Computed values

Within PET-OMat-S (machine-learned potential), CaWMnP₂ in I4̄m2, tetragonal (remark: doubtful: it relaxed to a cell whose proportions differ from the given one's by over 8%) is found to have an average volume per atom of 17.6 Å³ per atom.